Calculated properties

| crystal | space group | case | theory | remark | result | measured |
|---|---|---|---|---|---|---|
| Ag3SiTe4(0 1 0) slab | Pmn2_1 | 7.6 Å film | DFT-PBEsol | - | calculated electronic band gap 0.00 eV | - |
| MnAu3(0001) slab | P6_3/mmc | 7.0 Å film | PBEsol+SOC | not the ground state | surface energy σ 1.13 J m-2 | - |
| VN | I41md | (110) surface, 7.5 Å film | WC | - | E_vac − E_CBM 3.14 eV | - |
| Zn4STeSe2 | Pm | - | LC-ωPBE | - | median optical transition energy E_med 11.32 eV | - |
| HfIr5Al4 | P4/mmm | - | PET-OMat-S (machine-learned potential) | - | elastic stiffness coefficient c44 93.58 GPa; isotropic Poisson ratio (VRH) 0.293; polycrystalline P-wave velocity 5.061 km s⁻¹; S-wave velocity of the polycrystalline material 2.737 km s⁻¹; elastic-constant Debye temperature TD 373.6 K | - |
| Zr2TiNi4Sb4 | I-42m | neutral V(Zr), 33-atom cell | DFT-HSE06 | - | calculated E_gap (HOMO-LUMO) 0.000 eV | - |
| Sc3Pt2Ga3 | - | thin (10-10)-oriented layer, about 12 Å thick (on the ordered crystal's own axes) | rev-vdW-DF2 | - | vacuum work function 3.83 eV | - |
| NiAu | P4/nmm | (001) surface, 20.8 Å film | DFT-PBEsol | - | surface energy σ 1.14 J m-2 | - |
| Ba2AgAuAs2 | P-6m2 | neutral V(Au), 24-atom cell | optB88-vdW | - | density of electronic states g(E) within roughly 0.4 eV on either side of the Fermi level 0.202 states/eV per atom | - |
| Pb4SSe2Te(11-20) slab | R3m | 8.7 Å film | DFT-r2SCAN | - | valence band maximum below the vacuum level 4.82 eV | - |
| GaAl4PSb4 | Imm2 | - | DFT-PBEsol | - | hole effective mass mh* harmonically averaged over directions 0.303 m₀; G_VRH 31.60 GPa; aggregate Young's modulus Y (VRH) 80.08 GPa; isotropic Poisson ratio (VRH) 0.267; Vickers hardness (empirical model) 4.772 GPa | - |
| FeCoB | Ima2 | - | DFT-r2SCAN | - | mean interatomic distance between cobalt and its 15 nearest neighbouring atoms 2.475 Å | - |
| BaPt2Sb2(1 1 0) slab | C2/m | 9.5 Å film | DFT-r2SCAN | - | density of electronic states g(E) within roughly 0.2 eV on either side of the Fermi level 0.498 states/eV per atom | - |
| HfTiTe4 | P2/m | - | rVV10 | - | average volume per atom 29.7 Å³ per atom | - |
| VNbO4 | C2/c | (010) surface, 10.0 Å film | DFT-PBEsol | - | magnetic moment 0.33 Bohr magnetons per atom | - |
| Fe11Co2Pt2Ni | Pmm2 | neutral Fe vacancy (next to 8 Fe), 32-atom cell, from the pure elements | DFT-PBEsol | - | formation enthalpy 1.86 eV | - |
| 2H-ZnS | - | Nb(Zn), 1 in 18 | DFT-HSE06 | - | calculated largest energy gap near the Fermi level 1.501 eV; calculated E_gap (HOMO-LUMO) 0.365 eV; cell spin magnetic moment 3 μB; maximum atom-resolved spin moment 1.904 μB | undoped ZnS (2H, P63mc): band gap = 3.91 eV (2 K, gap at Gamma) |
| KICl2 | R-3m | - | HISS | - | calculated largest energy gap near the Fermi level 3.765 eV; calculated E_gap (HOMO-LUMO) 3.765 eV | - |
| Ca2Pd2Si | Fdd2 | neutral V(Si), 30-atom cell, from the pure elements | DFT-HSE06 | doubtful: it includes the strain energy of another functional's geometry | formation enthalpy 2.44 eV | - |
| V3PO7 | - | thin (11-20)-oriented layer, about 8 Å thick (on the ordered crystal's own axes) | DFT-r2SCAN | - | maximum atom-resolved spin moment 2.041 μB | - |
| CeCuAl | P-62m | - | DFT-PBEsol | - | formation energy per atom -0.28 eV per atom | - |
| Rb2NaIrCl6 | P-3m1 | - | DFT-PBEsol | - | lowest zone-center optical phonon frequency (negative if imaginary) 37.83 cm^-1 | - |
| FeCu2Al4 | R-3m | - | DFT-r2SCAN | - | formation energy per atom -0.24 eV per atom | - |
| Sc3ZrO | Cm | neutral V(Sc) (site 2 of 4), 30-atom cell, from the pure elements | PET-OMAD-S (machine-learned potential) | - | formation enthalpy 2.10 eV | - |